PBEsol predicts that Hf2AlO (P6_3/mmc) has a N(E) within ~0.2 eV of EF of 0.540 states/eV per atom, a VRH shear modulus G of 89.07 GPa, an isotropic Young's modulus in the Voigt–Reuss–Hill (VRH) scheme of 225.4 GPa, a C11 of 274.9 GPa, a C12 of 78.72 GPa and a C13 of 123.9 GPa.

r²SCAN+D3(BJ) gives HfVSe2Te2 (Cm) (remark: doubtful) a N(E) within ~0.2 eV of EF of 0.353 states/eV per atom.

PBEsol gives Sc2CoRh3Sn2 (Fmmm) a N(E) within ~0.2 eV of EF of 0.623 states/eV per atom.

LDA gives Sr2CoBiO6 (I4/m) a N(E) within ~0.2 eV of EF of 0.604 states/eV per atom, a spin polarisation near the Fermi level of -60.28 % and a largest atomic spin magnetic moment of 0.879 Bohr magnetons.

HSE06 gives Na2CuSnCl6 (R3) (at 2 GPa) a N(E) within ~0.2 eV of EF of 0.178 states/eV per atom.

optPBE-vdW gives Sc4O (Cmce) (+2.4% shear strain between [001] and [010]) a N(E) within ~0.2 eV of EF of 1.678 states/eV per atom.

vdW-DF-cx predicts that NiAs-type CrTe (P6_3/mmc) has a N(E) within ~0.2 eV of EF of 0.495 states/eV per atom, a mean Fermi speed of 3.827 10⁵ m/s, a spin polarisation near the Fermi level of 45.30 % and a largest atomic spin magnetic moment of 3.977 Bohr magnetons. Experiment gives CrTe (P63/mmc) an ordered moment of 2.45 μB (NiAs type, for Cr).

BEEF-vdW gives Sc2Co3Sn2 (R3m) a N(E) within ~0.2 eV of EF of 0.688 states/eV per atom.